Q: What does HSE12 give for Cs3BrI2 in P-3m1?
A: The calculated smallest direct gap is 5.174 eV.

Experimentally, ZnS (F-43m) has a band gap of 3.68 eV (cubic, 298 K).
Q: What does GW (G0W0@r2SCAN) give for zinc blende ZnS?
A: The calculated smallest direct gap is 3.598 eV.

Task: estimate the HSE06 result for Al5GaN5P in R3.
Answer: calculated smallest direct gap 3.330 eV

Q: What does HSE06 give for barium lanthanum tantalum oxide (Ba2LaTaO6) in R-3 (+2.4% uniaxial strain along [1-100]) (remark: doubtful: the cells may differ in a second way, such as a distortion that only some of them made, so their differences needn't come from the stated change)?
A: The calculated smallest direct gap is 5.212 eV and the uniaxial stress σ (positive in tension) is 2.989 GPa.

Task: estimate the TPSSh result for Al2InNP2 in I-4m2 (-4.5% uniaxial strain along [001], other dimensions held).
Answer: calculated smallest direct gap 1.266 eV

Task: estimate the r2SCANh result for ordered Mg0.5Cd0.5Te in P-4m2.
Answer: calculated smallest direct gap 2.509 eV

Q: What does HISS give for AlIn3P3As in R3m?
A: The calculated smallest direct gap is 2.075 eV.

Q: What does HSE06 give for AlInPSb in P222_1 (on the lattice of InAlAsSb)?
A: The calculated smallest direct gap is 0.802 eV.